DFT results

r2SCAN+rVV10 run on hexagonal Mg (0001) grown on cubic ZnS (110) finished: shortest interatomic distance across the interface = 2.48 Å, dipole-induced potential shift at the interface = -0.749 eV
r2SCAN run on Mn3Ni4Al (Im-3m) finished: B0 = 157 GPa
r2SCAN+rVV10 with HSE06 band edges run on hexagonal ZnO (0001)A/rhombohedral YOF (0001) finished: valence band step from YOF to ZnO = 0.824 eV, conduction band step from YOF to ZnO = -3.31 eV
r2SCAN run on Fe5Co2B2 (I41/amd) finished: mass density = 7.68 g/cm3, cohesive energy (E_coh) = 5.24 eV/atom, density of states at the Fermi level = 0.371 per eV per atom
r2SCAN+rVV10 with HSE06 band edges run on cubic KMgF3 (110)/tetragonal BaTiO3 (110), lattice match 2 finished: valence band step from BaTiO3 to KMgF3 = -3.21 eV, conduction band step from BaTiO3 to KMgF3 = 3.30 eV
r2SCAN+rVV10 with HSE06 band edges run on trigonal SrMg2As2 (10-11)/hexagonal CdS (10-10) finished: valence band step from CdS to SrMg2As2 = 1.00 eV, conduction band step from CdS to SrMg2As2 = 0.671 eV
HSE06 + spin-orbit coupling run on GaN/Al0.6875Ga0.3125N on GaN(10−10) finished: conduction band step from GaN to Al0.6875Ga0.3125N = 0.693 eV, calculated bandgap of GaN = 3.22 eV, calculated bandgap of Al0.6875Ga0.3125N = 4.28 eV
r2SCAN+rVV10 run on cubic Au (111) grown on orthorhombic LaInO3 (110) finished: shortest interatomic distance across the interface = 2.20 Å, dipole-induced potential shift at the interface = 1.42 eV
r2SCAN+rVV10 run on Fm-3m Li2S(110) on Fd-3m Ge(110), fit 2 finished: work of separation per unit area = 1.07 J m-2, shortest interatomic distance across the interface = 2.49 Å, dipole-induced potential shift at the interface = -1.78 eV
r2SCAN+rVV10 with HSE06 band edges run on trigonal CaO2H2 (0001)/trigonal CaZn2As2 (0001) finished: valence band step from CaZn2As2 to CaO2H2 = -3.53 eV, conduction band step from CaZn2As2 to CaO2H2 = 1.40 eV
r2SCAN+rVV10 with HSE06 band edges run on hexagonal ZnO (11-20)/orthorhombic LaYO3 (110) finished: valence band step from LaYO3 to ZnO = -0.0650 eV, conduction band step from LaYO3 to ZnO = -3.90 eV
r2SCAN+rVV10 run on tetragonal SnO2 (100) grown on trigonal CaSb2O6 (11-20) finished: work of separation per unit area = 1.63 J m-2, shortest interatomic distance across the interface = 1.92 Å, dipole-induced potential shift at the interface = -0.0701 eV
r2SCAN+rVV10 with HSE06 band edges run on monoclinic ZnWO4 (010)/monoclinic ScNbO4 (010) finished: valence band step from ScNbO4 to ZnWO4 = -0.159 eV, conduction band step from ScNbO4 to ZnWO4 = -0.947 eV
r2SCAN+rVV10 with HSE06 band edges run on vertical Bi2Te2S/GeH heterostructure of monolayers finished: conduction band step from GeH to Bi2Te2S = -1.75 eV
r2SCAN run on Mg2HfInB4 (P-6m2) finished: calculated band-gap energy = 0.00 eV
r2SCAN+rVV10 run on monoclinic NbSb2 (001) grown on orthorhombic AlGaN2 (010) [wurtzite (10-10)], lattice match 2 finished: shortest interatomic distance across the interface = 2.11 Å, dipole-induced potential shift at the interface = -0.347 eV